DFT results

r2SCAN+rVV10 run on La6Co2Pd (P-31m) finished: palladium 4d occupation number per atom = 9.1, Pd 4d-band center vs. EF (occupied states) = -3.96 eV
r2SCAN meta-GGA run on Al4Ge2LaRu (P4/mmm) finished: aluminum 3p occupation number per atom = 1.9, Al 3p-band center vs. EF (occupied states) = -4.03 eV, germanium 4s occupation number per atom = 1.3, Ge 4s-band center vs. EF (occupied states) = -9.15 eV, germanium 4p occupation number per atom = 2.9, Ge 4p-band center vs. EF (occupied states) = -3.66 eV
r2SCAN meta-GGA run on AlF5Na2 (Cmcm) finished: aluminum 3p occupation number per atom = 0.5, centre of gravity of the occupied Al 3p states with respect to the top of the valence band = -2.83 eV, fluorine 2p occupation number per atom = 5.7, centre of gravity of the occupied F 2p states with respect to the top of the valence band = -1.44 eV
r2SCAN meta-GGA run on MnPd6Ga5 (Cmmm) finished: gallium 4p occupation number per atom = 2.2, Ga 4p-band center vs. EF (occupied states) = -4.16 eV
r2SCAN meta-GGA run on Li2MnSbSe4 (P2/m) finished: manganese 3d occupation number per atom = 5.3, Mn 3d-band center vs. EF (occupied states) = -3.20 eV, antimony 5s occupation number per atom = 1.8, Sb 5s-band center vs. EF (occupied states) = -8.62 eV, antimony 5p occupation number per atom = 2.4, selenium 4p occupation number per atom = 4.8
r2SCAN meta-GGA run on Nb5Sn2V (P-4m2) finished: tin 5p occupation number per atom = 2.9, Sn 5p-band center vs. EF (occupied states) = -3.25 eV
r2SCAN meta-GGA run on BGe2V5 (I4/mcm) finished: boron 2p occupation number per atom = 2.6, B 2p-band center vs. EF (occupied states) = -3.67 eV
r2SCAN+rVV10 run on Sb4Th3 (I-43d) finished: thorium 6d occupation number per atom = 2.7, thorium 5f occupation number per atom = 0.5, centre of gravity of the occupied Th 5f states with respect to the top of the valence band = -1.31 eV, antimony 5s occupation number per atom = 1.5, centre of gravity of the occupied Sb 5s states with respect to the top of the valence band = -9.00 eV, antimony 5p occupation number per atom = 3.5
r2SCAN meta-GGA run on Ta4ZnGe (P4/mcc) finished: germanium 4p occupation number per atom = 3.0, Ge 4p-band center vs. EF (occupied states) = -4.42 eV
r2SCAN meta-GGA run on Ag3GdP2S8 (C2/c) finished: silver 4d occupation number per atom = 9.9, centre of gravity of the occupied Ag 4d states with respect to the top of the valence band = -3.06 eV, gadolinium 5d occupation number per atom = 1.8, gadolinium 4f occupation number per atom = 7.1, centre of gravity of the occupied Gd 4f states with respect to the top of the valence band = -4.86 eV, phosphorus 3p occupation number per atom = 2.8
r2SCAN meta-GGA run on As2NiY6 (P-62m) finished: yttrium 4d occupation number per atom = 2.1, Y 4d-band center vs. EF (occupied states) = -1.84 eV, nickel 3d occupation number per atom = 8.8, Ni 3d-band center vs. EF (occupied states) = -2.06 eV, arsenic 4s occupation number per atom = 1.5, As 4s-band center vs. EF (occupied states) = -11.28 eV
r2SCAN meta-GGA run on K2TcF6 (potassium hexafluorotechnetate(IV)) (P-3m1) finished: potassium 3p occupation number per atom = 6.0, centre of gravity of the occupied K 3p states with respect to the top of the valence band = -11.73 eV, technetium 4d occupation number per atom = 4.5, centre of gravity of the occupied Tc 4d states with respect to the top of the valence band = -3.26 eV, fluorine 2p occupation number per atom = 5.6, centre of gravity of the occupied F 2p states with respect to the top of the valence band = -3.97 eV
r2SCAN meta-GGA run on GaIn4Mg (Pmmm) finished: gallium 4p occupation number per atom = 1.8, Ga 4p-band center vs. EF (occupied states) = -3.87 eV
r2SCAN meta-GGA run on NaNbO6RaTi (F-43m) finished: titanium 3d occupation number per atom = 2.0, centre of gravity of the occupied Ti 3d states with respect to the top of the valence band = -3.08 eV, niobium 4d occupation number per atom = 2.6, centre of gravity of the occupied Nb 4d states with respect to the top of the valence band = -3.57 eV, oxygen 2p occupation number per atom = 5.0, centre of gravity of the occupied O 2p states with respect to the top of the valence band = -2.13 eV
r2SCAN meta-GGA run on Ca2Pt4AgSb3 (P-4m2) finished: platinum 5d occupation number per atom = 9.2, Pt 5d-band center vs. EF (occupied states) = -3.49 eV, silver 4d occupation number per atom = 9.9, Ag 4d-band center vs. EF (occupied states) = -4.73 eV, antimony 5s occupation number per atom = 1.7, Sb 5s-band center vs. EF (occupied states) = -10.30 eV
r2SCAN meta-GGA run on Nb6Ru5Ta (Cmmm) finished: tantalum 5d occupation number per atom = 4.2, Ta 5d-band center vs. EF (occupied states) = -2.39 eV, niobium 4d occupation number per atom = 4.1, Nb 4d-band center vs. EF (occupied states) = -3.23 eV, ruthenium 4d occupation number per atom = 7.2, Ru 4d-band center vs. EF (occupied states) = -3.45 eV
r2SCAN meta-GGA run on MnS6Sc2Zr (R3) finished: manganese 3d occupation number per atom = 5.3, centre of gravity of the occupied Mn 3d states with respect to the top of the valence band = -2.60 eV, scandium 3d occupation number per atom = 1.6, zirconium 4d occupation number per atom = 2.5, sulfur 3p occupation number per atom = 4.8, centre of gravity of the occupied S 3p states with respect to the top of the valence band = -2.57 eV
r2SCAN meta-GGA run on Fe4Ge7Hf4 (I4/mmm) finished: germanium 4p occupation number per atom = 3.0, Ge 4p-band center vs. EF (occupied states) = -3.88 eV
r2SCAN meta-GGA run on In2Y2Zn (C2/m) finished: yttrium 4d occupation number per atom = 2.1, Y 4d-band center vs. EF (occupied states) = -1.69 eV, zinc 3d occupation number per atom = 9.9, Zn 3d-band center vs. EF (occupied states) = -7.42 eV, indium 5s occupation number per atom = 1.2, In 5s-band center vs. EF (occupied states) = -5.86 eV
r2SCAN meta-GGA run on MoPTi (P-62m) finished: titanium 3d occupation number per atom = 2.9, Ti 3d-band center vs. EF (occupied states) = -2.15 eV, molybdenum 4d occupation number per atom = 5.6, Mo 4d-band center vs. EF (occupied states) = -2.46 eV, phosphorus 3p occupation number per atom = 3.6, P 3p-band center vs. EF (occupied states) = -4.74 eV
r2SCAN+U run on LiO6Pu2Rb3 (C2/m) finished: rubidium 4p occupation number per atom = 5.9, centre of gravity of the occupied Rb 4p states with respect to the top of the valence band = -11.27 eV, plutonium 6d occupation number per atom = 1.5, centre of gravity of the occupied Pu 6d states with respect to the top of the valence band = -3.31 eV, plutonium 5f occupation number per atom = 4.8, centre of gravity of the occupied Pu 5f states with respect to the top of the valence band = -1.43 eV
r2SCAN meta-GGA run on YCoGa (Pnma) finished: yttrium 4d occupation number per atom = 2.2, Y 4d-band center vs. EF (occupied states) = -2.14 eV, cobalt 3d occupation number per atom = 7.8, Co 3d-band center vs. EF (occupied states) = -1.98 eV, gallium 4s occupation number per atom = 1.2, Ga 4s-band center vs. EF (occupied states) = -6.70 eV
r2SCAN meta-GGA run on Pd2Cu5Zn (Pbam) finished: palladium 4d occupation number per atom = 9.5, Pd 4d-band center vs. EF (occupied states) = -3.18 eV, copper 3d occupation number per atom = 9.8, Cu 3d-band center vs. EF (occupied states) = -2.58 eV, zinc 3d occupation number per atom = 10, Zn 3d-band center vs. EF (occupied states) = -7.38 eV
r2SCAN+rVV10 run on Bi4SiTe7 (P-3m1) finished: tellurium 5p occupation number per atom = 4.3, centre of gravity of the occupied Te 5p states with respect to the top of the valence band = -2.47 eV
r2SCAN+rVV10 run on GeRb4Se6Si (Cm) finished: selenium 4p occupation number per atom = 4.8, centre of gravity of the occupied Se 4p states with respect to the top of the valence band = -1.50 eV
r2SCAN meta-GGA run on Au2Ga6Pt (Immm) finished: gallium 4p occupation number per atom = 2.0, Ga 4p-band center vs. EF (occupied states) = -3.97 eV
r2SCAN meta-GGA run on AgCaIrY (P4mm) finished: yttrium 4d occupation number per atom = 2.2, Y 4d-band center vs. EF (occupied states) = -2.53 eV, iridium 5d occupation number per atom = 8.3, Ir 5d-band center vs. EF (occupied states) = -2.38 eV, silver 4d occupation number per atom = 9.8, Ag 4d-band center vs. EF (occupied states) = -5.20 eV
r2SCAN+rVV10 run on Nb3S4 (P-3m1) finished: niobium 4d occupation number per atom = 4.3, Nb 4d-band center vs. EF (occupied states) = -3.45 eV, sulfur 3p occupation number per atom = 4.3, S 3p-band center vs. EF (occupied states) = -4.77 eV
r2SCAN+rVV10 run on CsNp2Rb3Te6 (C2/m) finished: cesium 5p occupation number per atom = 6.0, Cs 5p-band center vs. EF (occupied states) = -8.07 eV, rubidium 4p occupation number per atom = 6.0, Rb 4p-band center vs. EF (occupied states) = -11.31 eV, neptunium 6d occupation number per atom = 2.2, neptunium 5f occupation number per atom = 4.0
r2SCAN+rVV10 run on Ag2HgSiTeS3 (Cm) finished: silver 4d occupation number per atom = 9.8, centre of gravity of the occupied Ag 4d states with respect to the top of the valence band = -3.71 eV, mercury 5d occupation number per atom = 10, centre of gravity of the occupied Hg 5d states with respect to the top of the valence band = -7.16 eV, silicon 3p occupation number per atom = 2.2, tellurium 5s occupation number per atom = 1.8
r2SCAN+rVV10 run on BeSO4·4H2O (I-4c2) finished: hydrogen 1s occupation number per atom = 0.4, centre of gravity of the occupied H 1s states with respect to the top of the valence band = -7.15 eV, sulfur 3p occupation number per atom = 1.2, centre of gravity of the occupied S 3p states with respect to the top of the valence band = -5.65 eV, oxygen 2p occupation number per atom = 5.0, centre of gravity of the occupied O 2p states with respect to the top of the valence band = -3.36 eV
r2SCAN meta-GGA run on AgY3Zn8 (R3m) finished: yttrium 4d occupation number per atom = 2.8, Y 4d-band center vs. EF (occupied states) = -2.05 eV, silver 4d occupation number per atom = 9.8, Ag 4d-band center vs. EF (occupied states) = -5.07 eV, zinc 3d occupation number per atom = 10, Zn 3d-band center vs. EF (occupied states) = -7.53 eV